{"formula": "RbAuCl3", "sg": "No. 139", "xc": "r2SCAN+rVV10", "net magnetization [μ_B/atom]": 0.00}
{"formula": "Bi2AlCrO6", "sg": "No. 7", "xc": "r2SCAN+U", "net magnetization [μ_B/atom]": 0.00}
{"formula": "LiY2C", "sg": "P-3m1", "xc": "DFT-r2SCAN", "net magnetization [μ_B/atom]": 0.10}
{"formula": "PdIn2S4", "sg": "No. 87", "xc": "r2SCAN+rVV10", "net magnetization [μ_B/atom]": 0.00}
{"formula": "Zn2PN3", "sg": "Cmc21", "xc": "DFT-PBE", "net magnetization [μ_B/atom]": 0.00}
{"formula": "MnNiGe", "sg": "No. 129", "xc": "r2SCAN+rVV10", "net magnetization [μ_B/atom]": 1.05}
{"formula": "SiN2H2", "sg": "No. 122", "xc": "DFT-r2SCAN", "net magnetization [μ_B/atom]": 0.00}
{"formula": "TiO2-II", "sg": "Pbcn", "xc": "DFT-HSE06", "net magnetization [μ_B/atom]": 0.00}